Relaxed structures from a DFT study of a Si vacancy near the interface of pseudomorphic Si0.5Ge0.5 on Si(001)

They can include metastable forms and reference structures, such as a clean host or a free molecule. Learned potentials proposed many of the starting structures, and made any amorphous part.

A periodic cell (Ge60Si179, charge +1, net moment 1 μB), relaxed in r2SCAN:
239
Lattice="12.174 0 0 0 12.174 0 0 0 33.1968" pbc="T T T"
Ge 7.905 0.593 0.698
Si 11.585 1.817 0.682
Si 3.041 3.021 0.737
Si 6.67 4.264 0.679
Ge 10.34 5.47 0.673
Ge 1.828 6.67 0.722
Si 5.461 7.963 0.695
Ge 9.111 9.159 0.706
Ge 0.622 10.309 0.707
Si 4.264 11.571 0.733
Ge 0.022 0.021 2.119
Si 3.651 1.208 2.12
Ge 7.249 2.452 2.115
Ge 10.994 3.629 2.107
Si 2.413 4.818 2.118
Ge 6.074 6.11 2.062
Ge 9.783 7.317 2.136
Si 1.226 8.497 2.132
Si 4.891 9.762 2.105
Si 8.477 10.96 2.133
Si 1.861 0.616 3.522
Si 5.444 1.794 3.525
Ge 9.125 3.045 3.528
Si 0.624 4.26 3.526
Ge 4.229 5.478 3.506
Ge 7.899 6.733 3.535
Si 11.633 7.883 3.526
Ge 3.055 9.151 3.517
Si 6.68 10.364 3.52
Ge 10.315 11.559 3.514
Si 6.081 0.003 4.91
Ge 1.224 2.432 4.949
Si 0.024 6.069 4.896
Si 3.649 7.308 4.909
Si 7.288 8.568 4.91
Ge 10.993 9.707 4.914
Si 2.467 11.008 4.914
Ge 9.724 1.216 4.998
Ge 4.864 3.623 4.95
Ge 8.497 4.877 4.971
Si 7.851 0.624 6.338
Ge 1.845 6.666 6.318
Ge 5.475 7.907 6.3
Ge 9.125 9.101 6.335
Ge 0.645 10.426 6.342
Si 4.267 11.603 6.288
Si 11.575 1.824 6.381
Si 3.038 3.061 6.369
Si 6.687 4.227 6.362
Ge 10.394 5.485 6.354
Si 7.265 2.423 7.73
Si 10.993 3.635 7.735
Ge 1.209 8.531 7.742
Ge 4.858 9.784 7.709
Ge 8.558 11.003 7.738
Si 0.012 0.05 7.793
Ge 3.661 1.225 7.754
Si 2.467 4.856 7.753
Ge 6.086 6.056 7.766
Si 9.725 7.287 7.766
Ge 9.131 3.029 9.091
Si 7.928 6.703 9.133
Si 1.824 0.634 9.17
Si 5.486 1.877 9.158
Ge 0.633 4.25 9.163
Si 4.246 5.449 9.161
Ge 11.533 7.914 9.185
Ge 3.04 9.161 9.184
Ge 6.707 10.377 9.158
Si 10.39 11.571 9.158
Ge 8.518 4.881 10.534
Si 2.412 11.011 10.541
Ge 6.12 0.073 10.582
Ge 9.754 1.21 10.578
Si 1.274 2.433 10.587
Si 4.835 3.649 10.557
Si 0.047 6.089 10.568
Ge 3.667 7.273 10.587
Ge 7.324 8.506 10.575
Si 10.925 9.766 10.56
Ge 10.386 5.501 11.949
Ge 0.596 10.38 11.939
Si 7.946 0.637 12.016
Ge 11.621 1.853 12.006
Si 3.049 3.064 11.986
Ge 6.666 4.24 11.969
Si 1.829 6.655 11.975
Si 5.498 7.895 11.972
Si 9.139 9.193 11.966
Ge 4.224 11.619 11.954
Ge 1.228 8.503 13.35
Ge 4.894 9.741 13.338
Si 3.657 1.262 13.373
Si 7.342 2.441 13.383
Si 2.442 4.876 13.392
Ge 6.058 6.1 13.431
Ge 9.714 7.344 13.369
Si 8.567 10.988 13.361
Si 12.165 12.164 13.397
Ge 10.993 3.712 13.469
Ge 1.817 0.638 14.759
Ge 5.49 1.851 14.781
Si 9.112 3.083 14.782
Si 0.673 4.366 14.847
Si 4.21 5.484 14.824
Si 7.928 6.672 14.783
Ge 11.564 7.952 14.818
Ge 3.077 9.089 14.796
Ge 6.737 10.392 14.764
Si 10.363 11.579 14.761
Si 6.083 0.015 16.188
Ge 9.723 1.227 16.161
Ge 1.228 2.491 16.214
Si 4.878 3.694 16.183
Si 8.543 4.882 16.171
Si 3.653 7.289 16.25
Ge 7.341 8.505 16.167
Si 10.946 9.781 16.199
Ge 2.44 10.934 16.234
Ge 0.108 6.204 16.353
Si 6.712 4.282 17.538
Si 5.501 7.904 17.542
Si 7.885 0.606 17.561
Si 11.551 1.836 17.563
Si 3.083 3.104 17.575
Si 10.353 5.476 17.567
Si 9.152 9.145 17.566
Si 0.556 10.379 17.566
Si 4.289 11.586 17.574
Si 1.939 6.977 17.846
Si 3.652 1.243 18.922
Si 7.297 2.445 18.905
Si 10.949 3.65 18.938
Si 6.097 6.087 18.917
Si 9.751 7.309 18.912
Si 4.839 9.707 18.891
Si 8.491 10.951 18.914
Si 12.15 12.169 18.941
Si 2.452 4.934 18.951
Si 2.915 8.935 20.028
Si 1.823 0.591 20.264
Si 5.481 1.821 20.278
Si 9.116 3.041 20.28
Si 0.618 4.26 20.273
Si 4.295 5.447 20.303
Si 7.919 6.697 20.278
Si 11.559 7.936 20.253
Si 6.663 10.323 20.273
Si 10.308 11.568 20.285
Si 2.375 10.82 21.487
Si 9.713 1.216 21.643
Si 1.213 2.419 21.632
Si 8.521 4.871 21.635
Si 0.012 6.104 21.606
Si 3.627 7.29 21.587
Si 7.292 8.512 21.632
Si 10.938 9.733 21.621
Si 6.066 12.15 21.622
Si 4.882 3.625 21.656
Si 4.207 11.491 22.909
Si 7.888 0.592 22.995
Si 11.554 1.819 22.988
Si 3.035 3.025 22.991
Si 6.701 4.252 23.005
Si 10.35 5.485 22.98
Si 1.826 6.686 22.982
Si 5.453 7.911 22.97
Si 9.113 9.119 22.993
Si 0.599 10.327 22.962
Si 3.623 1.162 24.305
Si 10.954 3.651 24.345
Si 2.427 4.856 24.347
Si 6.066 6.082 24.341
Si 1.206 8.51 24.34
Si 4.848 9.726 24.333
Si 12.17 12.158 24.334
Si 7.296 2.419 24.357
Si 9.732 7.297 24.351
Si 8.509 10.946 24.354
Si 1.815 0.595 25.701
Si 5.453 1.79 25.682
Si 9.126 3.034 25.709
Si 0.601 4.257 25.711
Si 4.249 5.465 25.708
Si 7.898 6.689 25.705
Si 11.558 7.907 25.712
Si 3.029 9.12 25.703
Si 6.676 10.335 25.702
Si 10.343 11.553 25.704
Si 9.739 1.207 27.07
Si 1.213 2.427 27.065
Si 4.855 3.625 27.053
Si 8.509 4.858 27.068
Si 12.165 6.082 27.075
Si 3.639 7.294 27.066
Si 7.29 8.512 27.067
Si 10.948 9.732 27.075
Si 2.426 10.947 27.065
Si 6.074 12.161 27.065
Si 7.903 0.599 28.424
Si 11.565 1.819 28.432
Si 3.037 3.035 28.43
Si 6.682 4.237 28.423
Si 10.336 5.471 28.433
Si 1.817 6.692 28.436
Si 5.464 7.897 28.426
Si 9.116 9.125 28.432
Si 0.604 10.345 28.431
Si 4.25 11.556 28.429
Si 3.645 1.21 29.793
Si 7.294 2.418 29.797
Si 10.954 3.644 29.795
Si 2.434 4.866 29.794
Si 6.07 6.068 29.785
Si 9.722 7.296 29.793
Si 1.212 8.525 29.795
Si 4.861 9.726 29.783
Si 8.512 10.955 29.795
Si 0.007 12.171 29.797
Si 11.553 7.913 31.144
Si 6.678 10.343 31.149
Si 10.349 11.568 31.147
Si 1.832 0.601 31.17
Si 5.462 1.821 31.163
Si 9.125 3.03 31.153
Si 0.613 4.249 31.154
Si 4.254 5.472 31.168
Si 7.89 6.686 31.152
Si 3.043 9.128 31.157
Si 9.762 1.216 32.519
Si 1.232 2.431 32.534
Si 4.844 3.643 32.538
Si 8.482 4.85 32.504
Si 0.002 6.087 32.488
Si 3.665 7.313 32.523
Si 7.273 8.517 32.511
Si 10.951 9.742 32.499
Si 2.469 10.954 32.532
Si 6.053 12.159 32.516

A periodic cell (Ge60Si179, charge +2), relaxed in r2SCAN:
239
Lattice="12.174 0 0 0 12.174 0 0 0 33.1968" pbc="T T T"
Ge 7.906 0.603 0.695
Si 11.587 1.827 0.68
Si 3.041 3.033 0.735
Si 6.671 4.274 0.675
Ge 10.342 5.48 0.671
Ge 1.831 6.681 0.72
Si 5.462 7.974 0.692
Ge 9.114 9.171 0.705
Ge 0.625 10.32 0.704
Si 4.265 11.582 0.729
Ge 0.02 0.03 2.115
Si 3.648 1.218 2.115
Ge 7.245 2.461 2.111
Ge 10.991 3.638 2.103
Si 2.407 4.827 2.115
Ge 6.068 6.118 2.055
Ge 9.778 7.325 2.132
Si 1.221 8.506 2.128
Si 4.887 9.772 2.101
Si 8.474 10.969 2.131
Si 1.857 0.623 3.517
Si 5.44 1.801 3.52
Ge 9.121 3.05 3.522
Si 0.619 4.268 3.524
Ge 4.224 5.485 3.502
Ge 7.891 6.736 3.527
Si 11.627 7.888 3.521
Ge 3.05 9.158 3.511
Si 6.675 10.37 3.515
Ge 10.312 11.567 3.51
Si 6.074 0.009 4.904
Ge 1.216 2.438 4.943
Ge 4.854 3.629 4.945
Si 0.009 6.074 4.894
Si 3.636 7.313 4.903
Si 7.274 8.567 4.901
Ge 10.981 9.71 4.908
Si 2.457 11.012 4.907
Ge 9.716 1.222 4.993
Ge 8.486 4.88 4.965
Si 7.842 0.627 6.331
Ge 1.834 6.668 6.313
Ge 5.462 7.906 6.295
Ge 9.109 9.097 6.322
Ge 0.633 10.428 6.332
Si 4.259 11.606 6.278
Si 11.568 1.826 6.373
Si 3.029 3.065 6.365
Si 6.678 4.227 6.357
Ge 10.377 5.487 6.353
Ge 3.648 1.224 7.744
Si 7.253 2.425 7.727
Si 10.981 3.636 7.728
Si 2.453 4.859 7.749
Ge 1.19 8.531 7.733
Ge 4.838 9.784 7.698
Ge 8.537 10.995 7.722
Si 12.171 0.048 7.781
Ge 6.065 6.053 7.762
Si 9.698 7.29 7.763
Ge 9.121 3.028 9.083
Si 7.899 6.707 9.137
Si 10.367 11.559 9.135
Si 1.81 0.627 9.156
Si 5.47 1.873 9.152
Ge 0.62 4.248 9.157
Si 4.233 5.439 9.163
Ge 11.513 7.912 9.175
Ge 3.023 9.16 9.174
Ge 6.685 10.377 9.151
Ge 8.503 4.884 10.523
Si 10.902 9.762 10.545
Si 2.387 11.004 10.532
Ge 6.095 0.066 10.578
Ge 9.723 1.189 10.55
Si 1.256 2.423 10.569
Si 4.814 3.632 10.559
Si 0.025 6.088 10.557
Ge 3.65 7.273 10.575
Ge 7.275 8.515 10.582
Ge 10.37 5.504 11.946
Ge 0.57 10.371 11.932
Si 7.923 0.629 12.011
Ge 11.592 1.821 11.959
Si 3.025 3.027 11.987
Ge 6.658 4.229 11.955
Si 1.82 6.637 11.957
Si 5.449 7.903 12
Si 9.112 9.2 11.957
Ge 4.193 11.61 11.957
Ge 1.22 8.488 13.325
Si 3.608 1.221 13.399
Si 7.311 2.428 13.376
Ge 10.945 3.66 13.404
Si 2.432 4.855 13.36
Ge 6.058 6.091 13.407
Ge 9.682 7.363 13.358
Ge 4.826 9.758 13.383
Si 8.531 10.981 13.359
Si 12.137 12.162 13.376
Si 0.63 4.281 14.741
Ge 1.769 0.541 14.817
Ge 5.454 1.832 14.776
Si 9.083 3.069 14.768
Si 4.217 5.462 14.783
Si 7.916 6.68 14.79
Ge 11.563 7.973 14.808
Ge 6.708 10.391 14.777
Si 10.352 11.563 14.76
Ge 2.972 9.127 14.874
Ge 9.68 1.215 16.146
Ge 1.203 2.47 16.173
Si 4.856 3.683 16.17
Si 8.516 4.871 16.157
Ge 0.021 6.076 16.179
Si 3.682 7.271 16.18
Ge 7.36 8.523 16.177
Si 11.051 9.835 16.183
Si 5.993 12.165 16.19
Ge 2.073 10.84 16.456
Si 11.542 1.806 17.538
Si 6.69 4.277 17.526
Si 10.335 5.452 17.538
Si 7.835 0.589 17.553
Si 3.06 3.073 17.553
Si 1.863 6.733 17.553
Si 5.488 7.917 17.561
Si 9.245 9.173 17.558
Si 4.157 11.544 17.574
Si 3.663 1.24 18.915
Si 7.293 2.447 18.893
Si 10.95 3.64 18.92
Si 2.451 4.89 18.929
Si 6.104 6.095 18.908
Si 9.768 7.304 18.893
Si 1.268 8.572 18.882
Si 4.883 9.75 18.912
Si 8.527 10.964 18.904
Si 0.043 12.16 18.86
Si 1.839 0.605 20.246
Si 11.594 7.958 20.222
Si 10.385 11.551 20.224
Si 5.488 1.842 20.274
Si 9.123 3.04 20.262
Si 0.612 4.27 20.255
Si 4.279 5.495 20.275
Si 7.933 6.709 20.259
Si 3.06 9.168 20.268
Si 6.712 10.35 20.272
Si 6.099 0.008 21.623
Si 9.764 1.221 21.608
Si 1.211 2.442 21.619
Si 4.879 3.664 21.636
Si 8.531 4.88 21.62
Si 0.027 6.111 21.607
Si 3.656 7.313 21.63
Si 7.317 8.526 21.629
Si 10.967 9.748 21.622
Si 2.445 10.977 21.64
Si 7.934 0.606 22.974
Si 11.571 1.833 22.984
Si 3.049 3.047 22.979
Si 6.709 4.274 22.988
Si 10.361 5.502 22.968
Si 1.834 6.712 22.987
Si 5.487 7.93 22.986
Si 9.141 9.139 22.988
Si 0.614 10.361 22.987
Si 4.277 11.581 22.992
Si 7.323 2.442 24.338
Si 10.969 3.672 24.338
Si 2.436 4.875 24.344
Si 6.091 6.097 24.349
Si 9.748 7.314 24.348
Si 0.005 0.011 24.353
Si 3.661 1.23 24.35
Si 1.22 8.535 24.352
Si 4.878 9.751 24.351
Si 8.531 10.964 24.35
Si 1.833 0.623 25.709
Si 5.494 1.837 25.702
Si 9.142 3.058 25.703
Si 0.614 4.275 25.709
Si 4.266 5.483 25.705
Si 7.92 6.706 25.709
Si 11.57 7.925 25.713
Si 3.049 9.142 25.707
Si 6.704 10.356 25.71
Si 10.353 11.577 25.713
Si 6.092 0.01 27.067
Si 9.747 1.232 27.073
Si 1.224 2.449 27.071
Si 4.88 3.659 27.069
Si 8.525 4.877 27.071
Si 0.003 6.099 27.076
Si 3.651 7.311 27.065
Si 7.309 8.53 27.072
Si 10.958 9.751 27.076
Si 2.44 10.969 27.067
Si 7.914 0.621 28.43
Si 11.575 1.839 28.434
Si 3.052 3.056 28.43
Si 6.701 4.266 28.436
Si 10.35 5.487 28.435
Si 1.83 6.708 28.435
Si 5.478 7.915 28.424
Si 9.13 9.142 28.437
Si 0.616 10.363 28.429
Si 4.265 11.577 28.428
Si 0.013 0.013 29.795
Si 3.652 1.227 29.792
Si 7.3 2.438 29.802
Si 10.961 3.661 29.798
Si 2.443 4.882 29.794
Si 6.082 6.092 29.793
Si 9.732 7.312 29.796
Si 1.22 8.54 29.793
Si 4.869 9.743 29.78
Si 8.521 10.972 29.796
Si 11.563 7.927 31.144
Si 6.686 10.358 31.147
Si 10.357 11.582 31.147
Si 1.839 0.615 31.167
Si 5.467 1.837 31.164
Si 9.133 3.046 31.155
Si 0.622 4.264 31.154
Si 4.262 5.489 31.168
Si 7.9 6.705 31.156
Si 3.051 9.143 31.154
Si 9.764 1.229 32.519
Si 1.235 2.443 32.532
Si 4.845 3.656 32.537
Si 8.485 4.864 32.504
Si 0.005 6.1 32.487
Si 3.667 7.327 32.521
Si 7.277 8.533 32.511
Si 10.954 9.755 32.498
Si 2.471 10.967 32.528
Si 6.054 12.172 32.513

A periodic cell (Ge60Si179, charge +2), relaxed in r2SCAN:
239
Lattice="12.174 0 0 0 12.174 0 0 0 33.1968" pbc="T T T"
Ge 7.909 0.597 0.7
Si 11.589 1.819 0.683
Si 3.043 3.025 0.738
Si 6.673 4.267 0.681
Ge 10.344 5.472 0.676
Ge 1.832 6.673 0.723
Si 5.464 7.967 0.697
Ge 9.115 9.163 0.708
Ge 0.627 10.313 0.708
Si 4.267 11.574 0.734
Ge 0.023 0.023 2.118
Si 3.65 1.21 2.119
Ge 7.248 2.454 2.116
Ge 10.994 3.63 2.107
Si 2.412 4.819 2.118
Ge 6.073 6.112 2.061
Ge 9.782 7.319 2.136
Si 1.225 8.499 2.131
Si 4.89 9.764 2.105
Si 8.478 10.962 2.134
Si 1.86 0.616 3.52
Si 5.443 1.794 3.523
Ge 9.125 3.044 3.526
Si 0.625 4.26 3.526
Ge 4.228 5.478 3.505
Ge 7.897 6.731 3.533
Si 11.632 7.882 3.524
Ge 3.054 9.151 3.516
Si 6.679 10.364 3.518
Ge 10.316 11.559 3.512
Si 6.077 0.001 4.907
Ge 1.22 2.43 4.947
Ge 4.859 3.622 4.947
Si 0.019 6.066 4.894
Si 3.643 7.307 4.906
Si 7.282 8.565 4.905
Ge 10.988 9.704 4.911
Si 2.462 11.006 4.911
Ge 9.721 1.214 4.995
Ge 8.493 4.874 4.968
Si 7.847 0.62 6.331
Ge 1.84 6.662 6.316
Ge 5.469 7.903 6.295
Ge 9.119 9.094 6.328
Ge 0.64 10.422 6.337
Si 4.263 11.6 6.282
Si 11.571 1.819 6.376
Si 3.034 3.058 6.367
Si 6.683 4.222 6.357
Ge 10.389 5.479 6.351
Ge 3.654 1.22 7.749
Si 7.258 2.417 7.723
Si 10.985 3.628 7.731
Ge 1.199 8.526 7.737
Ge 4.847 9.78 7.701
Ge 8.547 10.994 7.728
Si 0.004 0.044 7.787
Si 2.458 4.851 7.75
Ge 6.076 6.051 7.758
Si 9.715 7.281 7.76
Ge 9.122 3.02 9.084
Si 7.916 6.695 9.125
Ge 6.696 10.37 9.149
Si 10.379 11.556 9.145
Si 1.817 0.625 9.162
Si 5.481 1.867 9.152
Ge 0.623 4.242 9.158
Si 4.239 5.441 9.156
Ge 11.522 7.907 9.179
Ge 3.032 9.155 9.177
Si 4.826 3.639 10.549
Ge 8.502 4.873 10.524
Si 2.401 11.003 10.535
Ge 6.11 0.062 10.578
Ge 9.733 1.19 10.561
Si 1.262 2.421 10.578
Si 0.03 6.08 10.561
Ge 3.655 7.266 10.578
Ge 7.307 8.5 10.563
Si 10.91 9.757 10.552
Ge 10.366 5.492 11.939
Ge 0.583 10.368 11.928
Ge 4.213 11.609 11.948
Si 7.935 0.621 12.015
Ge 11.604 1.819 11.978
Si 3.042 3.045 11.974
Ge 6.654 4.226 11.964
Si 1.817 6.643 11.961
Si 5.485 7.885 11.965
Si 9.119 9.187 11.954
Ge 1.212 8.489 13.335
Ge 4.885 9.733 13.331
Si 3.643 1.249 13.37
Si 7.327 2.427 13.38
Ge 10.954 3.67 13.425
Si 2.429 4.861 13.371
Ge 6.039 6.091 13.425
Ge 9.68 7.338 13.353
Si 8.559 10.974 13.365
Si 12.151 12.148 13.389
Ge 1.806 0.61 14.754
Ge 5.476 1.84 14.777
Si 9.096 3.061 14.777
Si 0.644 4.285 14.772
Si 4.188 5.469 14.814
Si 7.902 6.665 14.786
Ge 11.534 7.941 14.787
Ge 3.06 9.083 14.781
Ge 6.725 10.383 14.765
Si 10.363 11.556 14.766
Si 6.076 0.009 16.188
Ge 9.718 1.209 16.16
Ge 1.215 2.468 16.203
Si 4.859 3.687 16.179
Si 8.51 4.863 16.16
Ge 0.013 6.1 16.224
Si 3.616 7.288 16.237
Ge 7.305 8.496 16.178
Si 10.951 9.756 16.205
Ge 2.428 10.916 16.236
Si 6.691 4.274 17.535
Si 10.322 5.438 17.548
Si 7.88 0.6 17.562
Si 11.553 1.806 17.562
Si 3.068 3.087 17.562
Si 5.454 7.901 17.563
Si 9.141 9.136 17.561
Si 0.579 10.295 17.605
Si 4.277 11.589 17.572
Si 1.801 6.789 17.655
Si 3.651 1.246 18.925
Si 7.295 2.445 18.904
Si 10.951 3.632 18.93
Si 2.439 4.922 18.944
Si 6.111 6.095 18.915
Si 9.8 7.308 18.886
Si 4.817 9.727 18.905
Si 8.494 10.947 18.915
Si 12.168 12.138 18.939
Si 11.652 7.931 20.212
Si 1.823 0.616 20.274
Si 5.48 1.837 20.28
Si 9.12 3.039 20.277
Si 0.615 4.254 20.274
Si 4.29 5.481 20.29
Si 7.952 6.706 20.274
Si 2.993 9.111 20.26
Si 6.665 10.335 20.283
Si 10.319 11.569 20.282
Si 9.727 1.221 21.644
Si 1.217 2.435 21.643
Si 4.879 3.654 21.649
Si 8.534 4.876 21.63
Si 0.045 6.109 21.602
Si 3.638 7.306 21.621
Si 7.312 8.52 21.627
Si 10.996 9.738 21.594
Si 2.406 10.943 21.612
Si 6.078 12.173 21.629
Si 7.907 0.604 22.998
Si 11.562 1.829 22.995
Si 3.046 3.045 22.998
Si 6.707 4.266 23
Si 10.361 5.501 22.974
Si 1.837 6.695 23.007
Si 5.483 7.923 22.99
Si 9.151 9.118 22.975
Si 0.605 10.353 23.003
Si 4.259 11.551 22.981
Si 3.644 1.21 24.346
Si 10.97 3.667 24.344
Si 8.536 10.952 24.342
Si 12.169 0.007 24.361
Si 7.308 2.435 24.357
Si 2.44 4.866 24.363
Si 6.085 6.089 24.353
Si 9.751 7.308 24.352
Si 1.219 8.524 24.358
Si 4.868 9.739 24.351
Si 1.826 0.611 25.716
Si 5.478 1.819 25.706
Si 9.138 3.052 25.707
Si 0.611 4.267 25.72
Si 4.264 5.478 25.719
Si 7.916 6.7 25.712
Si 11.569 7.918 25.723
Si 3.045 9.131 25.717
Si 6.707 10.341 25.706
Si 10.348 11.567 25.72
Si 9.744 1.224 27.076
Si 1.22 2.44 27.077
Si 4.871 3.646 27.073
Si 8.523 4.869 27.075
Si 0 6.091 27.084
Si 3.651 7.304 27.076
Si 7.306 8.521 27.076
Si 10.956 9.743 27.084
Si 2.438 10.96 27.074
Si 6.092 12.172 27.067
Si 7.913 0.613 28.433
Si 11.572 1.829 28.439
Si 3.047 3.046 28.438
Si 6.697 4.254 28.436
Si 10.346 5.479 28.441
Si 1.828 6.701 28.443
Si 5.477 7.908 28.433
Si 9.128 9.134 28.443
Si 0.615 10.354 28.437
Si 4.266 11.565 28.431
Si 0.013 0.005 29.801
Si 3.655 1.218 29.796
Si 7.3 2.429 29.805
Si 10.959 3.652 29.802
Si 2.441 4.874 29.801
Si 6.08 6.081 29.795
Si 9.73 7.304 29.802
Si 1.22 8.532 29.8
Si 4.87 9.736 29.788
Si 8.52 10.965 29.801
Si 11.561 7.919 31.149
Si 1.841 0.607 31.171
Si 5.468 1.828 31.169
Si 9.132 3.037 31.159
Si 0.62 4.255 31.159
Si 4.261 5.48 31.173
Si 7.898 6.695 31.16
Si 3.051 9.135 31.16
Si 6.687 10.351 31.153
Si 10.357 11.574 31.151
Si 9.766 1.221 32.523
Si 1.237 2.435 32.535
Si 4.847 3.648 32.542
Si 8.486 4.855 32.509
Si 0.006 6.092 32.492
Si 3.668 7.319 32.526
Si 7.278 8.524 32.515
Si 10.955 9.747 32.502
Si 2.473 10.959 32.533
Si 6.057 12.166 32.519
